First-principles data

BaTiO3 in Amm2, (010) surface by learned potential, on a structure that it relaxed and DFT didn't → fluorine adsorption energy predicted by a machine-learning interatomic potential on a structure optimised by the potential rather than by DFT 0.30 eV